DFT results

A vacancy of In next to a vacancy of O in InGaZnO4 [P2/m] (with its cations ordered, on the In site with 6 O neighbours at a mean 2.19 Å and the O site with 3 In + 1 Zn neighbours at a mean 2.12 Å, net spin 1 μB at charge 0 and 0 μB at charge -1) was studied in HSE, where its configuration-coordinate difference ΔQ between the q = 0 and q = -1 equilibrium geometries equals 2.95 amu^½ Å and its largest single-atom relaxation between charge states 0 and -1 equals 0.18 Å. Within harmonic transition-state theory on rev-vdW-DF2, CH₂C(O)CHNCH₂O(ads) → CH₂NCHC(CH₂)O(ads) + O(ads) on the Cu(111) surface (remark: this method missed its lab check on barriers) is found to have a log10 of the forward rate coefficient in s⁻¹ at 200 °C of 4.3, a log10 of the forward rate coefficient in s⁻¹ at 300 °C of 5.7, a log10 of the forward rate coefficient in s⁻¹ at 400 °C of 6.7 and a log10 of the site-normalized backward rate constant in s⁻¹ at unit coverages, 300 °C of 10.6. Within one-shot HSE06 on r2SCAN+rVV10 orbitals and geometries, an unsupported (112̄0) slab of corundum-type α-Al₂O₃ (space group R3̄c) containing 6 cation layers (indexed on a 4.8 × 4.8 × 13.0 Å cell, at +2% biaxial strain, bare) (remark: not checked against measurements) is found to have an E_surf (mean of both faces, relative to the equally strained crystal) of 2.1 J m⁻², an energy relative to the bulk α (corundum, R-3c) phase without strain of 429.5 meV per cation and an energy of the equally strained crystal that it was cut from relative to the bulk α (corundum, R-3c) phase without strain of 24.3 meV per cation. Within B2GP-PLYP-D3(BJ)//ωB97X-D3(BJ), the gas-phase dissociative electron attachment e⁻ + SiI(OMe)3 → SiI(OMe)2⁻ + OCH3 (remark: not checked against measurements) is found to have a thermochemical onset at 0 K of 2.81 eV.